Computed values

| formula | system | functional | remark | transition level above valence band of amorphous InGaZn4O7 (+1/-1) [eV] |
|---|---|---|---|---|
| near-interface In_Hf in an a-HfO2/a-InGaZn4O7 stack | distance to interface 2 = 0.6 Å, in a-HfO2, O coordination number 7 | r2SCAN meta-GGA | one site in one model; involves a charge at which the stack's own anions bond to each other; not converged with the cell's size; the same calculation in HSE06 missed its lab check | 0.55 |